Simulation summary

tetragonal AuPd₅ [#123] was studied in HSE03, where its calculated energy band gap equals 0.0 eV.

Within DFT (LDA), the (111) surface of Ti3Ga [Pm-3m] (11.5 Å film) (remark: doubtful: it includes the strain energy of another functional's geometry) is found to have a surface energy of 2.2 J/m².

orthorhombic ordered Sr₀.₅Ca₀.₅Ga [#38] was studied in DFT (PBEsol), where its mean density of states in a window of roughly ±0.2 eV centred on EF equals 0.548 states/eV per atom and its average Fermi velocity equals 4.737 10⁵ m/s.

Substitutional Sn on the P site (next to 3 Al and 1 Ga) in triclinic AlGa₂PSb₂ [#1] (1 in 6) was studied in DFT (PBEsol), where its substitution energy E_sub equals 1.3 eV.

Within PBEsol+D3(BJ), a 2D sheet of γ′-gallium selenide (2 layers) is found to have an ionization energy of 5.3 eV. As measured, GaSe (phase not stated) has an ionisation energy of 5.4 eV.

Within DFT (PBEsol), a (110)-oriented tetragonal Cs₅HF₄ surface [#87] (13.4 Å film) is found to have an ionization energy of 3.1 eV.

a (100)-oriented tetragonal MnFe₂GeN surface [#140] (7.7 Å film) was studied in hybrid DFT (HSE06) (remark: not the ground state; doubtful), where its work function Φ equals 3.6 eV.

Within DFT (r2SCAN), a neutral Te-on-Sb antisite in monoclinic ScNa₂SbTe₄ [#10] (32-atom cell) is found to have an average displacement of first-nearest-neighbor atoms away from the defect site of 0.024 Å and a maximum host-atom displacement Δr_max of 0.065 Å.

Within MACE-MPA-0 (machine-learned potential), orthorhombic CuSr₂SO₂ [#71] is found to have an E_f of -1.8 eV/atom.

a (110)-oriented monoclinic Ti₃Te₄ surface [#12] (10.7 Å film) was studied in hybrid DFT (HSE06), where its work function Φ equals 4.5 eV.

Substitutional Zr on the Sc site (14-fold site) in tetragonal Ru₄VSc₃ [#123] (1 in 12) was studied in r2SCAN+SOC, where its substitution energy E_sub equals -0.3 eV.

Within DFT (r2SCAN), substitutional Ga on the Hg site in orthorhombic SnHgCu₂S₂Te₂ [#42] (1 in 4) is found to have a substitution energy E_sub of -0.5 eV.